Computed values

hydroxylated anatase TiO2(001), with 4.7 terminal OH per nm², intact adsorbed SiH2Cl2, coverage 0.78 per nm² | r²SCAN on r²SCAN+rVV10 geometries (remark: the real surface's full reconstruction is left out; partly dissociated, with a bond stretched by over 18%) | shift of the vacuum level by the adsorbate (relative to the adsorbate-free surface) -0.03 eV
amorphous 2:1:3 indium-gallium-zinc oxide, O atom (bonded to 2 Ga and 1 Zn; to 1 Ga and 2 Zn without the defect; 3.24 Å from the defect) at interstitial H (charge -1; as a hydroxyl; nearest metals Ga at 2.3 Å, Zn at 2.6 Å, Ga at 2.6 Å, In at 2.8 Å and In at 2.8 Å) | LAK on r²SCAN geometries (remark: such values missed their lab check; a learned potential made the glass; metals trap two of the electrons, and in HSE06 such forms are almost never as stable as charge +1; includes a lasting rearrangement of the glass) | quadrupole coupling C_Q of ¹⁷O 5.50 MHz
hexagonal Al1 N1 Ti2 (P6<sub>3</sub>/mmc, hexagonal), Cl bound to the N vacancy | DFT-r2SCAN (remark: not checked against measurements) | log10 of the vacancies per host atom needed to trap half of the Cl (100 °C) -33.4 | log10 of the vacancies per host atom needed to trap half of the Cl (400 °C) -18.6 | log10 of the vacancies per host atom needed to trap half of the Cl (800 °C) -11.8
RuSi (Pm-3m), Hf migration by the vacancy mechanism, on Si's site, paired with a vacancy of Si | optB86b-vdW on r²SCAN geometries (remark: not checked against measurements) | solute-vacancy binding energy (positive if they attract) 0.22 eV
amorphous 1:4:1 indium-gallium-zinc oxide, O atom (neighbours Ga at 1.82 Å (which has 4 O), Zn at 1.93 Å (3 O), In at 2.11 Å (6 O)), defect-free, quenched sample 4, 1 eV broadening, energy scale calibrated to ZnO's measured peak | r²SCAN with half a core hole (remark: not checked against measurements; a learned potential made the glass) | peak cross-section of the O K-edge absorption (1st of 3 peaks) 1.17 Mb | peak cross-section of the O K-edge absorption (2nd of 3 peaks) 0.98 Mb | peak cross-section of the O K-edge absorption (3rd of 3 peaks) 0.55 Mb
cleavage by aqueous F⁻ of the Si-N bond of Si(NH<sub>2</sub>)<sub>2</sub>-NH in the ring Si(NH<sub>2</sub>)<sub>2</sub>NH(SiH<sub>2</sub>NH)<sub>3</sub>, a cluster model for silicon nitride, 3 further explicit waters, etchant at 1 mol/L, an alternative to the lowest path found, associative path | r²SCAN-D4/SMD//B3LYP-D4 (remark: this method missed its lab check; ωB97M-V's Si-N barriers are far below those from measured etch rates) | Gibbs energy barrier at 25 °C (largest rise from the reactants or any minimum reached first) 76.2 kJ/mol
added boron atom in amorphous Ti<sub>35</sub>Al<sub>15</sub>N<sub>50</sub>, in one cell, at the highest saddle of the easiest endless path, with nearby atoms N 1.43, N 1.44, Ti 2.23, Ti 2.33, Ti 2.53 Å away, without zero-point energy | PBEsol on rescaled r²SCAN geometries (remark: not checked against measurements; a site's energy may be too low, if the glass itself settled; a cell of the glass isn't fully settled; the settled glass's own saddles weren't calculated, which makes the barrier unsure; a most stable site has a host atom moved to another place, and a lower one may have been missed; for H in metallic glasses such barriers are mostly above the measured ones; a learned potential made the glass) | activation energy of diffusion 2.34 eV
interstitial N at the Σ5 (310)[001] symmetric tilt grain boundary in bcc Mo, one N atom per 0.31 nm² of boundary, pulled along its normal at 0 K with the lateral lattice held, 52-site bicrystal 5.2 Å across at its narrowest with boundaries 13 Å apart, strain counted from the clean bicrystal's length | DFT-r2SCAN | distance between the Mo-N neighbours that the load stretches most (at 0% strain) 2.26 Å | radius of the largest void, to the nearest nucleus (at 0% strain) 2.1 Å
hydroxylated monoclinic ZrO2(-111), with 4.5 bridging OH per nm², reaction O-H* + O-ZrBr3* → (O)2ZrBr2* + HBr (later ligand exchange; following O-H* + ZrBr4 → O-ZrBr3* + HBr; the grafted Zr is bonded to two O and one OH of the surface), 1.33 nm² cell | rev-vdW-DF2//r²SCAN+rVV10 (remark: r2SCAN+rVV10 missed its lab check on barriers; may be largely strain; the saddle may be that of another motion) | activation barrier (from an intermediate) 1.81 eV | reverse barrier (from an intermediate) 1.49 eV | overall barrier (largest rise from any state to a later one, desorption included) 2.18 eV
intermediate minimum on the potential energy surface for the gas-phase ligand exchange GaH(C<sub>2</sub>H<sub>5</sub>)<sub>2</sub> + BH<sub>3</sub> → GaH<sub>2</sub>(C<sub>2</sub>H<sub>5</sub>) + BH<sub>2</sub>CH<sub>2</sub>CH<sub>3</sub>, singlet, with both the old and the new bonds | ωB97X-D3(BJ) | B-C distance (bond that the reaction forms) 1.68 Å | B-C Mayer bond order (bond that the reaction forms) 0.82
uncoated wurtzite-phase ZnO (10-10), ordered monolayer of the carboxylic acid C5H10O2 (R-COOH → RCOO* + H*, R = butyl, H* on a surface anion) | optB88-vdW on rev-vdW-DF2 geometries (remark: this kind of calculation missed its lab check) | packing density with the lowest energy per molecule (out of 2.98, 3.98 and 4.47) 2.98 molecules/nm²
the aqueous cleavage of the Si-O bond of SiF3-OSi(OH)3 (a cluster model of SiO2) by HF, 1 further explicit water, etchant at 1 mol/L, associative path | ωB97M-V/SMD//B3LYP-D4 (remark: this method missed its lab check) | electronic energy of the reactant complex relative to the separated reactants -27.9 kJ/mol | electronic energy of the first transition state relative to the separated reactants (Si-F forms and H transfer) -15.0 kJ/mol | electronic energy of the first intermediate relative to the separated reactants (adduct) -38.5 kJ/mol | electronic energy of the second transition state relative to the separated reactants (H transfer) -21.6 kJ/mol | electronic energy of the product complex relative to the separated reactants -26.8 kJ/mol
P21/c HfO<sub>2</sub> with 6.25% of the cations replaced by Sc, charge-balanced by O vacancies at 1.56% site concentration, clamped to the polar phase's (111) plane at -2% biaxial strain, in its own lowest orientation, one quasi-random Hf30Sc2O63 cell | DFT-PBEsol (remark: not checked against measurements; the monoclinic phase is strongly distorted) | energy relative to the polar Pca21 film -1.9 meV per formula unit
N diffusion along the coincidence interface of Rh(111) with N-terminated WC-type TaN(0001), matched at 16:13 surface cells, rotated by 13.9°, TaN strained by 1.5% and 1.5% | RPBE (remark: the same calculation in r2SCAN missed its lab check; an idealized interface) | activation energy including any defect formation (along [-101]) 1.16 eV | activation energy including any defect formation (along [1-21]) 1.16 eV | activation energy in the easiest direction minus the bulk's 0.03 eV | activation energy in the easiest direction minus the bulk's, plus the segregation energy -0.36 eV
tetragonal ZrO<sub>2</sub>:La,W (P42/nmc, 12.5% La and 6.25% W relative to all cations), stress-free, one quasi-random Zr26La4W2O64 cell | r²SCAN+rVV10 (remark: not checked against measurements; the tetragonal cell is distorted, and is tetragonal only on average) | shortest edge of the pseudocubic cell 5.141 Å | middle edge of the pseudocubic cell 5.175 Å | longest edge of the pseudocubic cell 5.305 Å
4H-SiC, complex formed by scandium substituting for silicon and vanadium substituting for silicon, 4H polytype, charge +1, spin 1/2, on the quasi-cubic site of Si and the quasi-cubic site of Si, about C1 symmetry, nucleus: Si with 4 C at 1.86 to 1.88 Å, 1.86 Å from the atom with the most spin, mean of 2 alike | DFT-HSE06 | net spin on the atom (in its Voronoi cell) 0.003 electrons | net s spin on the atom (in its PAW sphere) -0.003 electrons | net p spin on the atom (in its PAW sphere) -0.006 electrons | net d spin on the atom (in its PAW sphere) 0.010 electrons
SiH<sub>3</sub>N(CH<sub>3</sub>)<sub>2</sub> adsorbate on the Si/Ti-terminated Ti<sub>5</sub>Si<sub>3</sub>(0001) facet | rev-vdW-DF2 (remark: this method missed its lab check; the program warned about an electronic state) | adsorption energy (negative if bound) -3.05 eV | formation energy (against CH4(g), NH3(g), SiH4(g) and H2(g)) -1.43 eV
amorphous In-Ga-O with In:Ga = 1:1, O atom (bonded to 3 Ga; 2.91 Å from the defect) at interstitial H (charge -1; as a hydroxyl; nearest metals Ga at 2.3 Å, Ga at 2.6 Å, In at 2.6 Å, Ga at 2.7 Å and In at 2.7 Å) | DFT-r2SCAN (remark: such values missed their lab check; a learned potential made the glass; metals trap two of the electrons, and in HSE06 such forms are almost never as stable as charge +1; includes a lasting rearrangement of the glass) | quadrupole coupling C_Q of ¹⁷O 5.53 MHz | field-gradient asymmetry η 0.23
freestanding HfO<sub>2</sub> membrane with (111) faces and 10 cation layers, derived from the polar oIII polymorph (Pca2_1), polar axis c, with 4 H2O taken up on each face and 1 × (H⁺ taken off on the positive face and H⁺ added on the negative face) per 45 Å² cell | r²SCAN+rVV10 (remark: not checked against measurements; some molecules are loosely bound and turn easily; sensitive to the arrangement of H; the k-mesh can miss a band edge) | electron affinity (from the bulk band edge, polarization's positive face) 1.42 eV | electron affinity (from the bulk band edge, polarization's negative face) 0.10 eV
wurtzite AlN (P6<sub>3</sub>mc, hexagonal), yttrium–zirconium complex (Y<sub>Al</sub>–Zr<sub>Al</sub>), charge 0, spin 1/2, about Cs symmetry, nucleus: Al with 4 N at 1.84 to 1.90 Å, 5.59 Å from the atom with the most spin, mean of 2 alike | r²SCAN on HSE06 geometries (remark: rough, as it's sensitive to the k-mesh; the isotropic part lacks core polarization) | isotropic ²⁷Al hyperfine coupling a 4.35 MHz | axial ²⁷Al hyperfine coupling b (A∥ = a + 2b) 0.26 MHz
a-SiO<sub>2</sub> (4.1 OH/nm²), N atom (in C6H18N3Sn; bonded to 2 C and Sn; one of 3 alike) of the adsorbed product of the step O-H* + Sn(NMe2)4 → O-Sn(NMe2)3* + HNMe2, coverage 0.69 per nm² | PBEsol ΔSCF on r²SCAN+rVV10 geometries (remark: not checked against measurements; one small patch, and a learned potential made the glass; the surface is metastable, as it has a lower form; the product may have lower forms) | core-level N 1s binding-energy shift (relative to N bonded to 2 C and Sn in gaseous Sn(NMe2)4) 0.57 eV
aqueous cleavage of the Si-O bond of Si(CH3)2-O in the ring Si(CH3)2O(SiH2O)2 (a cluster model of a low-k organosilicate) by HF with H3O⁺, 3 further explicit waters, etchant at 1 mol/L, its parts already together, direct path with no adduct | LC-ωPBE-D3(BJ)/SMD//B3LYP-D4 (remark: this method missed its lab check) | Gibbs energy of the reactant complex relative to the separated reactants (25 °C) 30.7 kJ/mol | Gibbs energy of the transition state relative to the separated reactants (Si-F forms, Si-O breaks and 3 H transfers, 25 °C) 87.6 kJ/mol | Gibbs energy of the product complex relative to the separated reactants (25 °C) 5.6 kJ/mol
amorphous In-Ga-O with In:Ga = 1:2, O atom (bonded to 2 In and 1 Ga; 3.38 Å from the defect) at interstitial H (charge +1; as a hydroxyl; nearest metals Ga at 2.5 Å, In at 2.6 Å, Ga at 2.6 Å, In at 2.7 Å and In at 2.9 Å) | HSE06 on r²SCAN geometries (remark: such values missed their lab check; a learned potential made the glass) | quadrupole coupling C_Q of ¹⁷O 4.64 MHz
cation–anion codoped Pca2₁ Hf<sub>0.5</sub>Zr<sub>0.5</sub>O<sub>2</sub> (Y on 6.25% of cation sites, H on 3.12% of anion sites), stress-free, one quasi-random Hf15Zr15Y2O62H2 cell | DFT-HSE06 | mean static permittivity (at fixed strain) 22.5 | static permittivity along the long axis a (at fixed strain) 19.4 | static permittivity along b (at fixed strain) 23.7 | static permittivity along the polar axis c (at fixed strain) 24.3